At the PBE0 level, Al2Ga2NAs3 in Cm shows a calculated band-gap energy of 0.93 eV.

At the r2SCAN meta-GGA level, Ga2AsBi in R3m (on the lattice of Ga2AsSb) shows an average nearest-neighbour interatomic distance of 2.491 angstrom and a ⟨d⟩ from the Bi site to its 4 NNs of 2.637 angstrom.

According to r2SCAN meta-GGA, ScCuO2 in P-421m (remark: without LO-TO splitting) has a highest optical phonon frequency at Γ of 532 cm⁻¹.

According to DFT (PBEsol), BeGa2SiN4 in I-42m has a V/N of 9.8 Å3/atom.